## C_Si substitutional impurity at the IrSi(001)∥Si(111) interface, 1.3×10¹⁴/cm²
DFT-r2SCAN results
remark: another sort of site lies lower; the contact is strongly strained; an idealized interface; this method failed its lab check
segregation energy from bulk Si: -0.59 eV
interface segregation energy with respect to a bulk-like site in IrSi: -3.21 eV
relative solute energy in bulk IrSi (solute in bulk Si taken as zero): 2.62 eV

## Pb(111) on a Ti-terminated CaTiO3(010) substrate
r2SCAN+rVV10 with HSE06 band edges results
ΦBn: 0.38 eV